Q: What does ωB97M-V/SMD//B3LYP-D4 give for the aqueous Ga(OH)2(H2O)-PH2 + OH⁻ reaction (Ga–P cleavage, GaP cluster model) (hydrolytic pathway, 1 M etchant, 3 added explicit waters) (remark: this method missed its lab check; includes the metal's uptake of water; the metal may hold too few waters)?
A: The complexation free energy at 25 °C (reactant complex minus separated reactants) is -51.6 kJ/mol, the free energy of TS1 (forming Ga-O, breaking Ga-P) relative to isolated reactants at 25 °C is 37.4 kJ/mol, the Gibbs energy of the intermediate relative to the separated reactants (with the bond broken and no new group other than water on the metal, 25 °C) is 21.3 kJ/mol and the relative free energy of the product complex (PC) at 25 °C, with the sum of the isolated reactants set to zero is -61.6 kJ/mol.

Task: estimate the ωB97M-V/C-PCM//B3LYP-D4 result for Si–O bond scission in Si(OH)2F-OSiH3, a molecular model of SiO2, via acidic hydrolysis with H3O⁺ in water (microsolvated by 4 extra waters, 1 mol/L etchant, associative route) (remark: this method missed its lab check; probably too high, as the hydronium must stay beside the bond).
Answer: complexation free energy at 25 °C (reactant complex minus separated reactants) 26.4 kJ/mol, Gibbs free energy of the first transition state (Si-O bond formation) relative to the separated reactants at 25 °C 58.1 kJ/mol, relative Gibbs energy of intermediate 1 (adduct, 25 °C, separated reactants = 0) 52.6 kJ/mol, relative Gibbs energy of the adduct INT2 (25 °C, separated reactants as zero) 78.0 kJ/mol, TS3 free energy referenced to the free reactants (H transfer, 25 °C) 87.1 kJ/mol and Gibbs free energy of the third intermediate (adduct) relative to the separated reactants at 25 °C 71.0 kJ/mol

Task: estimate the LC-ωPBE-D3(BJ)/SMD//B3LYP-D4 result for the aqueous oxidation of the Si-Si bond of Si(OH)2F-SiH3 (a cluster model of silicon) by peracetic acid (3 further explicit waters, etchant at 1 mol/L, multistep oxidation) (remark: this method missed its lab check).
Answer: complexation free energy at 25 °C (reactant complex minus separated reactants) 16.6 kJ/mol, free energy of activation from the separated reactants to the first transition state at 25 °C (Si–O bond formation with 2 hydrogen transfers) 49.7 kJ/mol, free energy ΔG of the reaction intermediate referenced to infinitely separated reactants (adduct, 25 °C) 52.9 kJ/mol, ΔG(25 °C) for separated reactants → TS2 (Si–Si and O–O cleavage with Si–O formation and H transfer) 83.1 kJ/mol and relative free energy of the product complex (PC) at 25 °C, with the sum of the isolated reactants set to zero -529.6 kJ/mol

Task: estimate the LC-ωPBE-D3(BJ)/SMD//B3LYP-D4 result for the aqueous cleavage of the Nb-N bond of NbO(OH)2-NHNbO(OH)2 (a cluster model of the oxidised surface of a nitride of Nb) by HF2⁻ (3 further explicit waters, etchant at 1 mol/L, a path on which the metal first binds the new group) (remark: this method missed its lab check; includes the metal's uptake of water; the metal may hold too few waters; forms with a further bridge, which can be much lower, were left out).
Answer: complexation free energy at 25 °C (reactant complex minus separated reactants) -52.1 kJ/mol, Gibbs free energy of the first transition state (Nb-F bond formation) relative to the separated reactants at 25 °C -14.4 kJ/mol, relative free energy ΔG of IM1 at 25 °C (bond still intact, new ligand other than water at the metal centre, separated reactants taken as zero) -101.7 kJ/mol, free energy of the second transition state (formation of the Nb–F bond) relative to the isolated reactants at 25 °C -89.0 kJ/mol, Gibbs energy of the 2nd intermediate with respect to the infinitely separated reactants at 25 °C (bond retained, new group other than water coordinated to the metal) -108.0 kJ/mol and relative free energy of the product complex (PC) at 25 °C, with the sum of the isolated reactants set to zero -130.6 kJ/mol

Q: What does r2SCAN-D4/SMD//B3LYP-D4 give for the aqueous cleavage of the Ge-O bond of GeH2(GeH3)-OH (a cluster model of germanium) by HF2⁻ (microsolvated by 3 extra waters, 1 mol/L etchant, associative route) (remark: this method missed its lab check)?
A: The complexation free energy at 25 °C (reactant complex minus separated reactants) is 13.7 kJ/mol, the free energy ΔG of the reaction intermediate referenced to infinitely separated reactants (adduct, 25 °C) is 25.6 kJ/mol and the relative free energy of the product complex (PC) at 25 °C, with the sum of the isolated reactants set to zero is 7.6 kJ/mol.

Task: estimate the ωB97M-V/C-PCM//B3LYP-D4 result for the wet-etch step in which HBr in water breaks the Ga-N bond of the GaN cluster model Ga(OH)2(H2O)-NHGa(OH)2(H2O) (route starting with metal binding of the new group, in 1 M pre-associated etchant with 3 extra explicit solvent waters) (remark: this method missed its lab check; includes the metal's uptake of water; the metal may hold too few waters; forms with a further bridge, which can be much lower, were left out).
Answer: complexation free energy at 25 °C (reactant complex minus separated reactants) -28.0 kJ/mol, Gibbs free energy of the first transition state (Ga-Br bond formation) relative to the separated reactants at 25 °C -22.3 kJ/mol, relative Gibbs energy ΔG of the intermediate (bond uncleaved, incoming non-water group bound to the metal, 25 °C, separated reactants as zero) -47.4 kJ/mol, Gibbs energy at 25 °C of the second transition state, where the gallium–nitrogen bond breaks, referenced to infinitely separated reactants -5.8 kJ/mol and relative free energy of the product complex (PC) at 25 °C, with the sum of the isolated reactants set to zero -68.6 kJ/mol

Q: What does r2SCAN-D4/SMD//B3LYP-D4 give for aqueous Si-O bond rupture in the Si(NH2)2(OH)-OSiH3 cluster model of Si oxynitride with HF2⁻ as the etching species (microsolvated by 3 extra waters, 1 mol/L etchant, associative route) (remark: this method missed its lab check)?
A: The complexation free energy at 25 °C (reactant complex minus separated reactants) is 7.2 kJ/mol, the Gibbs free energy of the first transition state (Si-F bond formation) relative to the separated reactants at 25 °C is 28.5 kJ/mol, the relative Gibbs energy of intermediate 1 (adduct, 25 °C, separated reactants = 0) is -37.8 kJ/mol, the free energy of the second transition state (formation of the Si–O bond) relative to the isolated reactants at 25 °C is 34.3 kJ/mol, the relative Gibbs energy of the adduct INT2 (25 °C, separated reactants as zero) is 16.2 kJ/mol and the Gibbs energy ΔG of transition state 3 (involving 2 hydrogen transfers) at 25 °C referenced to the reactants at infinite separation is 12.1 kJ/mol.

Task: estimate the ωB97M-V/C-PCM//B3LYP-D4 result for the aqueous cleavage of the Si-N bond of Si(NH2)3-NHSiH3 (a cluster model of silicon nitride) by HCl (3 further explicit waters, etchant at 1 mol/L, its parts already together, associative path) (remark: this method missed its lab check).
Answer: complexation free energy at 25 °C (reactant complex minus separated reactants) -38.2 kJ/mol, Gibbs free energy of the first transition state (Si-Cl bond formation) relative to the separated reactants at 25 °C 30.6 kJ/mol, free energy ΔG of the reaction intermediate referenced to infinitely separated reactants (adduct, 25 °C) 27.5 kJ/mol, Gibbs energy at 25 °C of the second transition state, where the silicon–nitrogen bond breaks, referenced to infinitely separated reactants 44.2 kJ/mol and relative free energy of the product complex (PC) at 25 °C, with the sum of the isolated reactants set to zero -42.2 kJ/mol